Compound & Space group & experimental value & Method & Result \\
\hline
trigonal LuCuTe$_{2}$ & #156 & - & HSE06 & computed bandgap energy 1.18 eV \\
Fe3IrP8 & P2/m & - & r2SCAN & volume 13.3 Å3/atom \\
CaTiFe4P4 & P4/mmm & - & r2SCAN+rVV10 & net magnetization 0.00 μ_B/atom \\
orthorhombic PbO & #64 & PbO (α, P4/nmm): band gap = 1.96 eV (direct) & HSE06 & computed bandgap energy 3.06 eV \\
monoclinic Na$_{2}$MgSiO$_{4}$ & #7 & - & DD-r2SCANH & computed bandgap energy 8.18 eV \\
orthorhombic Li$_{2}$NiGeO$_{4}$ & #31 & - & r2SCAN+U & volume 10.6 Å3/atom \\
triclinic ordered Na$_{0.5}$Li$_{0.5}$AsS$_{2}$ & #1 & - & r2SCAN & formation energy from the elements -0.70 eV/atom \\
cubic Ni$_{2}$BeGe & #225 & - & r2SCAN & volume 10.5 Å3/atom \\